| Formula | Case | Method | Remark | ω_harm (64-site cell, 1 k-point) [cm^-1] |
|---|---|---|---|---|
| diamond cubic Si | C_i–F_i, charge -1, Cs symmetry, local vibrational mode: the 2nd highest of 3 found about its light atoms | RPBE at r2SCAN's lattice | further local modes may be missing | 900 |